Simulation summary

compound  space group  case  functional  remark  result
YLuAl₂O₆  P3̄m1, trigonal  uniaxial [0001] strain of +1.2%  SCAN  -  hole eff. mass (directional harmonic avg.) 1.292 m_0; strain energy 0.850 meV atom⁻¹; stress along the uniaxial loading direction (positive for tension) 2.119 GPa
CoSb₆Te₂  P6̄2m, hexagonal  -  PBE  doubtful  density of states at the Fermi energy 0.622 states/eV per atom